DFT results

Cd5S4Se (No. 82)
functional: DFT-r2SCAN
volume: 26 Å³ per atom

Al3InP4 (No. 215)
functional: r²SCAN+rVV10
volume: 22 Å³ per atom

WMo3Se8 (P-6m2)
functional: r²SCAN+D4
volume: 21 Å³ per atom

NbO7Y3 (No. 20)
functional: DFT-r2SCAN
volume: 13 Å³ per atom

CaZrSb (P4/nmm)
functional: DFT-r2SCAN
volume: 27 Å³ per atom

rhombohedral LaN3W
functional: DFT-r2SCAN
volume: 13 Å³ per atom

InNi2Sc (No. 225)
functional: DFT-r2SCAN
volume: 15 Å³ per atom

rock-salt BaO (Fm-3m)
functional: DFT-r2SCAN
volume: 21 Å³ per atom